Simulation summary

crystal, symmetry, method, electron effective mass [m_e]
ORa2Rb2S2, "Cm, No. 8", r²SCAN+D4, 0.43